Simulation summary

SevenNet-0 (machine-learned potential) gives the Y_Ba defect in BaCu [R3̄m] (substituted fraction x = 1/14) a substitution energy of 0.15 eV.